the S_O defect near the amorphous HfO2/1L WS2 interface (d = 6.0 Å from interface 1 into a-HfO2, local coordination 3 × Hf) was studied in HSE06+D3(BJ) (remark: one site in one model; a metastable level; this method missed its lab check), where its Fermi level at the +2/+1 charge-state crossover, relative to the monolayer WS2 VBM equals 1.20 eV, its (+2/+1) CTL below the CBM of monolayer WS2 equals 0.86 eV, its (+2/+1) charge transition level above the a-HfO2 VBM equals 2.51 eV and its separation between the amorphous HfO2 conduction-band edge and the +2/+1 trap level, E_C − E_t equals 3.05 eV.